Simulation summary

crystal & symmetry & system & theory & remark & result \\
\hline
Cu$_2$NiSn$_3$ & Cmmm & - & BEEF-vdW & - & average DOS within approximately ±0.2 eV of the Fermi level 0.466 states/eV per atom \\
La$_3$RhTe$_2$ & I4/mmm & - & PBEsol & - & average DOS within approximately ±0.2 eV of the Fermi level 0.843 states/eV per atom; Hill-averaged shear modulus G$_H$ 26.07 GPa; VRH-averaged elastic modulus E 68.01 GPa; elastic constant C$_{11}$ 80.48 GPa; elastic constant C$_{12}$ 58.79 GPa; elastic constant C$_{13}$ 28.14 GPa \\
Hf$_3$S$_4$SeTe & P3m1 & (0001)-plane biaxial strain: +1.6% & N12 & - & average DOS within approximately ±0.2 eV of the Fermi level 0.223 states/eV per atom \\
AuTl & Pnma & - & PBEsol & - & average DOS within approximately ±0.2 eV of the Fermi level 0.325 states/eV per atom \\
La$_4$Au$_3$Cu & Pmm2 & - & r2SCAN & - & average DOS within approximately ±0.2 eV of the Fermi level 0.716 states/eV per atom \\
Ti$_2$Sn & P6$_3$/mmc & - & r2SCAN+SOC & doubtful: the average over energy may be far from the value at the Fermi level itself, and can even change the other way & average DOS within approximately ±0.2 eV of the Fermi level 0.470 states/eV per atom \\
NbNi & Pmma & +2.4% [001] uniaxial strain, lateral dimensions fixed & vdW-DF-C09 & - & average DOS within approximately ±0.2 eV of the Fermi level 1.092 states/eV per atom; mean Fermi velocity ⟨v$_F$⟩ 2.960 10⁵ m/s \\
vanadium disulfide (VS$_2$) & P4$_2$/mnm & - & PBEsol & - & average DOS within approximately ±0.2 eV of the Fermi level 0.776 states/eV per atom \\
YbPt$_5$ & Cm & - & HSE06 & - & average DOS within approximately ±0.2 eV of the Fermi level 0.818 states/eV per atom \\
HfZrTiTe$_6$ & Cm & -1% [010] uniaxial strain & HSE06+D3(BJ) & - & average DOS within approximately ±0.2 eV of the Fermi level 0.161 states/eV per atom \\
Co2Pt7 & P-31m & on the lattice of Rh2Pt7 & r2SCAN & - & average DOS within approximately ±0.2 eV of the Fermi level 0.820 states/eV per atom; spin polarisation in the vicinity of the Fermi level -37.29 %; largest local magnetic moment (spin contribution) 2.300 Bohr magnetons \\
TaPtS$_4$ & P2/m & P = 1 GPa & optB88-vdW & - & average DOS within approximately ±0.2 eV of the Fermi level 0.562 states/eV per atom \\
BaSrSn4 & P2/m & - & LDA & - & average DOS within approximately ±0.2 eV of the Fermi level 0.106 states/eV per atom \\
B1 cadmium telluride & - & - & optB88-vdW & - & average DOS within approximately ±0.2 eV of the Fermi level 0.508 states/eV per atom; mean Fermi velocity ⟨v$_F$⟩ 5.581 10⁵ m/s \\
zirconium monotelluride (ZrTe) & P6$_3$/mmc & lattice parameters set to TiTe values & PBEsol & - & average DOS within approximately ±0.2 eV of the Fermi level 0.385 states/eV per atom; mean Fermi velocity ⟨v$_F$⟩ 3.457 10⁵ m/s \\
Li$_2$CuIn & F-43m & lattice parameters set to Li$_2$AgIn values & PBEsol & - & average DOS within approximately ±0.2 eV of the Fermi level 0.347 states/eV per atom; mean Fermi velocity ⟨v$_F$⟩ 9.489 10⁵ m/s \\
Y2IrPd3 & R-3m & at 12 GPa & r2SCAN+SOC & - & average DOS within approximately ±0.2 eV of the Fermi level 0.712 states/eV per atom \\
Hf2SnS5Te & P3m1 & +1.5% biaxial strain in the (0001) plane & HSE12s & doubtful: the average over energy may be far from the value at the Fermi level itself, and can even change the other way & average DOS within approximately ±0.2 eV of the Fermi level 0.058 states/eV per atom \\
Ru$_2$CoPtNi$_2$ & P4mm & - & LDA & - & average DOS within approximately ±0.2 eV of the Fermi level 1.257 states/eV per atom; spin polarisation in the vicinity of the Fermi level -10.36 %; Hill-averaged shear modulus G$_H$ 144.4 GPa; VRH-averaged elastic modulus E 373.6 GPa; elastic constant C$_{11}$ 522.1 GPa; elastic constant C$_{12}$ 175.8 GPa \\
Pb3BiO6 & R-3 & - & HSE06 & - & average DOS within approximately ±0.2 eV of the Fermi level 0.091 states/eV per atom \\
Al$_2$GaN$_2$As & I4mm & - & HSE06 & - & average DOS within approximately ±0.2 eV of the Fermi level 0.154 states/eV per atom \\
MoRu$_5$ & Cmmm & (001)-plane biaxial strain: +1% & PBEsol & - & average DOS within approximately ±0.2 eV of the Fermi level 1.091 states/eV per atom; ΔE vs. the undeformed cell 3.444 meV per atom; mean biaxial stress (tension positive) 4.421 GPa \\
rutile VO2 & P42/mnm & -2.25% uniaxial strain along [110] & MN15-L & - & average DOS within approximately ±0.2 eV of the Fermi level 0.422 states/eV per atom; spin polarisation in the vicinity of the Fermi level 100 %; largest local magnetic moment (spin contribution) 1.269 Bohr magnetons \\
W$_2$Nb$_3$Ni & Pmmm & - & PBEsol & - & average DOS within approximately ±0.2 eV of the Fermi level 0.839 states/eV per atom \\
PuPt$_2$Si$_2$ & P4/nmm & - & r2SCAN & not the ground state & average DOS within approximately ±0.2 eV of the Fermi level 0.682 states/eV per atom; spin polarisation in the vicinity of the Fermi level 33.49 %; largest local magnetic moment (spin contribution) 4.960 Bohr magnetons \\
AsTe & Fm-3m & +1% [001] uniaxial strain & LDA & - & average DOS within approximately ±0.2 eV of the Fermi level 0.502 states/eV per atom; mean Fermi velocity ⟨v$_F$⟩ 15.68 10⁵ m/s; ΔE vs. the undeformed cell 1.146 meV per atom; σ (uniaxial, tension positive) 1.547 GPa \\
In$_2$Te & Fmm2 & - & PBEsol+D3(BJ) & - & average DOS within approximately ±0.2 eV of the Fermi level 0.321 states/eV per atom; mean Fermi velocity ⟨v$_F$⟩ 6.800 10⁵ m/s \\
MnCoAl$_2$ & P4/mmm & lattice parameters set to MnCoZn$_2$ values & PBEsol+SOC & - & average DOS within approximately ±0.2 eV of the Fermi level 0.659 states/eV per atom; largest local magnetic moment (spin contribution) 2.513 Bohr magnetons; maximum absolute local orbital moment 0.031 Bohr magnetons \\
LaCr$_2$Si$_2$ & I4/mmm & +1.6% [110] uniaxial strain, lateral dimensions fixed & BEEF-vdW & - & average DOS within approximately ±0.2 eV of the Fermi level 0.562 states/eV per atom; largest local magnetic moment (spin contribution) 2.387 Bohr magnetons \\
2H-niobium diselenide & P6$_3$/mmc & +2% [11-20] uniaxial strain, lateral dimensions fixed & LDA & - & average DOS within approximately ±0.2 eV of the Fermi level 0.945 states/eV per atom; ΔE vs. the undeformed cell 3.579 meV per atom; σ (uniaxial, tension positive) 2.772 GPa \\
V$_3$MoN$_2$ & P3m1 & - & r2SCAN & - & average DOS within approximately ±0.2 eV of the Fermi level 0.606 states/eV per atom; Hill-averaged shear modulus G$_H$ 119.7 GPa; VRH-averaged elastic modulus E 311.5 GPa; elastic constant C$_{11}$ 446.1 GPa; elastic constant C$_{12}$ 97.29 GPa; elastic constant C$_{13}$ 212.9 GPa \\
La$_3$SnN$_2$ & I4/mmm & P = 1 GPa & HSE06 & - & average DOS within approximately ±0.2 eV of the Fermi level 0.341 states/eV per atom \\